Within r2SCAN with HSE06 band edges, Co on the Zn site (Co(Zn)) in tetragonal ZnSrAsF (P4/nmm) is found to have an unpaired-spin count for q = 0 of 3 and an unpaired-spin count for q = -1 of 2.
O on the P site (O(P)) in tetragonal ordered InAs0.5P0.5 (P-4m2) was studied in r2SCAN+rVV10 with HSE06 band edges, where its unpaired-spin count for q = +1 equals 0.00 and its unpaired-spin count for q = 0 equals 1.
Within r2SCAN with HSE06 band edges, a missing Al atom (v(Al)) in monoclinic gallium aluminum arsenide (GaAl2As3) (Cc) (site 4a at 0.5 0.08 0.5) (remark: further charges may be stable) is found to have an unpaired-spin count for q = +1 of 0.00, an unpaired-spin count for q = -1 of 2, an unpaired-spin count for q = -2 of 1 and an unpaired-spin count for q = -3 of 0.00.
Within r2SCAN+rVV10 with HSE06 band edges, Mn on the Mg site (Mn(Mg)) in orthorhombic lithium magnesium indium selenide (LiMg2InSe4) (Pmn21) is found to have an unpaired-spin count for q = +1 of 4 and an unpaired-spin count for q = 0 of 5.
Within r2SCAN with HSE06 band edges, a missing N atom (v(N)) in monoclinic strontium niobium nitride (Sr2NbN3) (C2/c) (site 8f at 0.17 0.34 0.37) (remark: further charges may be stable) is found to have an unpaired-spin count for q = +3 of 0.00, an unpaired-spin count for q = +2 of 1, an unpaired-spin count for q = +1 of 0.00 and an unpaired-spin count for q = 0 of 1.
Within r2SCAN with HSE06 band edges, a missing Zn atom (v(Zn)) in wurtzite-derived WZn3N4 (site 2a at 0 0.17 0) (remark: further charges may be stable) is found to have an unpaired-spin count for q = -1 of 1 and an unpaired-spin count for q = -2 of 0.00.
I vacancy in Pb(OH)I (Pnma) was studied in r2SCAN with HSE06 band edges, where its unpaired-spin count for q = +1 equals 0.00, its unpaired-spin count for q = 0 equals 1 and its unpaired-spin count for q = -1 equals 0.00.
Ti on Al's site in wurtzite AlN (P63mc) was studied in r2SCAN with HSE06 band edges, where its unpaired-spin count for q = +1 equals 0.00, its unpaired-spin count for q = 0 equals 1 and its unpaired-spin count for q = -1 equals 2.